At the MACE-MPA-0 (machine-learned potential) level, a neutral O vacancy (4-fold site) in Ca2BiSbO6 (R3) (40-atom cell, from the pure elements) shows a formation energy of 3.90 eV.
According to GGA-PBEsol, Zr5NbAu2 (P-4m2) has an atomic volume of 19.7 Å3/atom.
According to GGA-PBEsol, Ru_{Ir} (8-fold site) in Ir2PtNiAl4 (P4mm, #99) (substitution level 1/8) has a density of states within about 0.4 eV of the Fermi energy of 0.303 states/eV per atom.
According to PET-OMat-S+D3(BJ) (machine-learned potential), Se_{S} (site 4 of 4) in TaS4 (C2/c, #15) (substitution level 1/32) has a substitution energy of 0.30 eV.
According to r2SCAN meta-GGA, Mn_{Ti} in ZrTiMoIr (F-43m, #216) (substitution level 1/8) has a lattice parameter a of 6.407 Å, an average of the 8 shortest interatomic distances from the doping site of 2.769 Å and a volume change per atom of -0.228 %.
At the r2SCAN meta-GGA level, a RhCo2Al4(10-11) slab (R-3m, #166) (10.4 Å slab) shows an E_vac − EF of 4.04 eV.
At the GGA-PBEsol level, Na substituting for Ge in MnGaGe (P4/nmm) (1 in 8) shows a substitution energy of 2.07 eV.
According to HSE06 hybrid DFT, a Pd2Ni(001) slab (I4/mmm, #139) (5.4 Å slab) has a computed band gap of 0.00 eV.
According to EV93, the (11-20) surface of Ru3Ni (P-6m2) (6.7 Å film) has a density of states within about 0.2 eV of the Fermi energy of 1.459 states/eV per atom.
At the vdW-DF-cx level, Cu_{Mg}⁰ in MgCu2GeSe4 (I-42m, #121) (32-atom cell, chemical potentials of the pure elements) (remark: doubtful: it includes the strain energy of another functional's geometry) shows a formation energy of 2.21 eV.
According to SCAN+rVV10, BaSc2As2 (I4/mmm, #139) (remark: doubtful: it includes the strain energy of another functional's geometry) has a formation enthalpy of -1.21 eV per atom.
According to r2SCAN meta-GGA, La_{In}⁰ in CaLaRh4In2 (P-6m2, #187) (periodic cell with 32 atoms) has a density of states within about 0.4 eV of the Fermi energy of 0.627 states/eV per atom.